Computed values

Task: estimate the optB88-vdW//rev-vdW-DF2 result for the reaction RhO(EtCp)* → Rh(EtCp)* + O* on Rh(111) (remark: the same calculation in rev-vdW-DF2 missed its lab check).
Answer: forward barrier Ea,fwd, referenced to the adsorbed reactant 0.14 eV

Task: estimate the optB88-vdW//rev-vdW-DF2 result for the reaction CH3CH2CH2* → CH3CH2CH* + H* on Si-terminated hexagonal MoSi2(10-11) (remark: the same calculation in rev-vdW-DF2 missed its lab check).
Answer: forward barrier Ea,fwd, referenced to the adsorbed reactant 0.83 eV